{"formula": "(allyl)(cyclopentadienyl)palladium adsorbed on α-cristobalite SiO2(101) with 4.9 single silanols per nm²", "case": "coverage 0.61 per nm², intact", "xc": "RPBE-D3//r2SCAN+rVV10", "remark": "the same calculation in r2SCAN+rVV10 missed its lab check", "adsorption energy E_ads (negative = exothermic) [eV]": -0.73}
{"formula": "NH3 on bare silicon(111), (2×2) with adatoms and rest atoms", "case": "molecular adsorption, coverage 0.65 nm⁻²", "xc": "r2SCAN+rVV10", "remark": "this method missed its lab check", "adsorption energy E_ads (negative = exothermic) [eV]": -0.88}
{"formula": "InMe3 adsorbed on bare α-Al2O3(0001)", "case": "molecular adsorption, coverage 0.73 nm⁻²", "xc": "r2SCAN+rVV10", "remark": "not checked against measurements; at best metastable, as a reacted form is lower in r2SCAN+rVV10", "adsorption energy E_ads (negative = exothermic) [eV]": -1.12}